* reaction Ru(EtCp)2* → Ru(EtCp)* + (EtCp)* on Ru(10-15) precovered with 5.9 O per nm², A = 1.69 nm²: rev-vdW-DF2 (remark: this method missed its lab check on clean surfaces' barriers; the layer rearranges into a higher form than its reference, and a lower one may exist; an adsorbate's ring lies on the surface, and has nearly left its metal; an adsorbed state may be short-lived; the search may have missed a lower arrangement of the layer) activation barrier from the adsorbed reactant 0.51 eV
* dissociation of adsorbed Rh(CH2CHCHCH2) into Rh* and CH2CHCHCH2* on Rh(100): RPBE//rev-vdW-DF2 activation barrier from the adsorbed reactant 0.46 eV
* the reaction Ir(acac)3* → Ir(acac)2* + acac* on Ir(111) precovered with 7.4 Si per nm², 1.61 nm² cell, acac: acetylacetonate: RPBE//rev-vdW-DF2 (remark: DFT didn't follow the whole path) activation barrier from the adsorbed reactant 1.26 eV, energy of the transition state relative to the gas-phase reactant 1.13 eV